Calculated properties

The (110) facet of V8Co (I4/mmm) (12.3 Å film) was studied in r2SCAN meta-GGA, where its surface formation energy equals 2.93 J m-2. RuRh3Co2 (P3m1) was studied in DFT (PBEsol), where its average volume per atom equals 12.6 Å³ per atom. Substitutional hafnium on the niobium site (HfNb) (site 3 of 3) in Ti2Nb4N3 (Cm) (1 in 12) was studied in r2SCAN meta-GGA, where its N(E) within ~0.4 eV of EF equals 0.409 states/eV per atom. A neutral vacancy on the titanium sublattice (VTi) in TiN3Cl3 (P-1) (28-atom cell, from the pure elements) was studied in r2SCAN+D3(BJ), where its defect formation energy equals 10.45 eV. A (11-20)-oriented film of LaScSe2 (about 12 Å thick (on the ordered crystal's own axes), with Lu for the outermost La) was studied in r2SCAN meta-GGA, where its N(E) within ~0.2 eV of EF equals 0.517 states/eV per atom. Within HSE06 hybrid DFT, a neutral hydrogen interstitial defect (H(i)) in Ca4NBiSe (Cmcm) (28-atom cell) is found to have a calculated maximum gap around the Fermi energy of 1.554 eV and a calculated gap between the highest occupied and lowest unoccupied levels of 0.000 eV. Bi substituting for Se in Na3NbS2Se2 (Fmm2) (1 in 8) was studied in HSE06 hybrid DFT (remark: doubtful), where its calculated maximum gap around the Fermi energy equals 0.758 eV. Within DFT (PBEsol), Li substituting for Mo (12-fold site) in Mo3B2 (P4/mbm) (1 in 18) (remark: doubtful) is found to have a substitution energy E_sub of -0.03 eV.